According to r2SCAN meta-GGA, a substitutional La impurity at the Mg site (La_Mg) in ordered Mg₀.₂₅Cd₀.₇₅O (Amm2) (substitution level 1/4) has a lattice constant a of 3.610 Å, a lattice constant b of 8.645 Å, a lattice constant c of 8.432 Å, a mean distance from the doped site to its 4 nearest neighbours of 2.297 Å and a change in volume per atom of 3.682 %.

At the DFT (PBE) level, a (110) slab of TiNbCN (P4/mmm) (d_slab = 6.6 Å) shows a mean distance to the nearest neighbour of 2.119 Å, a distance between the film's outermost nuclei of 4.637 Å and a shortest distance between two atoms of 2.026 Å.

At the revPBE level, a (001) slab of high-temperature clinoenstatite (magnesium metasilicate) (C2/c) (d_slab = 7.4 Å) shows an electron affinity of 3.07 eV.

According to DFT (PBE), a (110) slab of VNiSi (F4̄3m) (d_slab = 5.8 Å) (remark: doubtful) has a density of states within about 0.2 eV of the Fermi level of 0.579 states/eV per atom and a spin polarisation near the Fermi level of -3.78 %.

According to WC, CdZnSeTe (R3m) has a formation energy of -0.43 eV per atom.

According to RPBE, a (110) film of titanium(IV) oxide (thickness ~8 Å, Se replacing the outermost O atoms) has a density of states within about 0.2 eV of the Fermi level of 0.528 states/eV per atom, a spin polarisation near the Fermi level of 80.43 % and a largest spin moment on one atom of 0.579 μB.

According to r2SCAN meta-GGA, a (010) slab of molybdenum nickel boride (Immm) (d_slab = 9.0 Å) (remark: doubtful: it includes the strain energy of another functional's geometry) has a surface energy of 3.17 J/m².

According to PET-MAD-S 1.6 (machine-learned potential), a (110) slab of tungsten digermanide (I4/mmm) (d_slab = 11.7 Å) has a surface energy of 1.50 J/m².

At the PBE+D4 level, BiSb₃Te₆ (Cm) (remark: doubtful: it includes the strain energy of another functional's geometry) shows a formation energy of -0.16 eV per atom.

At the PET-OMat-S (machine-learned potential) level, Ti3Co2PtGeSi2 (Amm2) shows a bulk modulus of 172 GPa.

According to r2SCAN meta-GGA, a (112̄0) slab of In₃Al₂P₂As₃ (R3m) (d_slab = 8.3 Å) has an ionization potential of 5.51 eV.

According to DFT (PBEsol), a substitutional Ge impurity at the Si site (Ge_Si) (next to 3 Mo, 5 Si and 2 W) in ordered W₀.₅Mo₀.₅Si₂ (Imma) (substitution level 1/24) has a density of states within about 0.4 eV of the Fermi level of 0.128 states/eV per atom.

At the DFT (PBE) level, the (100) surface of IrNiGe2 (Pmn21) (5.4 Å film) shows a surface energy of 1.51 J/m².

According to DFT (PBE), a (100) slab of Th2S3-type dititanium trioxide (Pnma) (d_slab = 3.9 Å) has an ionization potential of 4.51 eV.

According to DFT (PBEsol), NaMoO2 (R-3m) has a formation energy of -1.76 eV per atom.

At the LAK level, the (110) surface of chalcopyrite AgInSe2 (I-42d) (6.6 Å film) shows an ionization potential of 5.93 eV.

According to DFT (PBE), Nb substituting for W in WMoO6 (P4mm) (1 in 4) (remark: doubtful: the cell's symmetry or starting geometry may have kept it from a lower structure) has a net spin moment of the cell of 0.107 μB and a largest spin moment on one atom of 0.006 μB.

According to DFT (PBE), K2TaNbO6 (R3m) has a highest zone-centre vibration of the computed cell of 872.8 cm⁻¹ and an energy of mixing from KNbO3 and KTaO3 in the R3m structure of 3.453 meV/atom.

At the r2SCAN meta-GGA level, a neutral Zn-on-Cd antisite (Zn_Cd) in Mg₂CdZn₃O₆ (P3m1) (48-atom simulation cell, with respect to the elemental phases) shows a formation energy of -0.53 eV.

According to PBE+D3(BJ), ordered In₀.₅Ga₀.₅S (R3m) has a calculated band gap of 0.95 eV.

At the DFT (PBE) level, ordered Ba₀.₂₅Sr₀.₇₅S (Pm3̄m) shows a mean electronic relative permittivity of 4.703, a long-wavelength refractive index (mean over directions) of 2.169 and a birefringence (extraordinary less ordinary index) of 0.000.

At the DFT (PBE) level, a sheet of NiSnO₂ shows a formation energy of -0.93 eV per atom.

At the DFT-LDA level, a substitutional Fe impurity at the Co site (Fe_Co) in L21 MnCo₂Si (25% Fe doping) shows a lattice constant a of 5.501 Å, a mean distance from the doped site to its 8 nearest neighbours of 2.379 Å and a change in volume per atom of -0.663 %.

According to r2SCAN meta-GGA, a substitutional W impurity at the Nb site (W_Nb) in WC-type niobium(III) nitride (substitution level 1/18) has a substitution energy of 1.63 eV.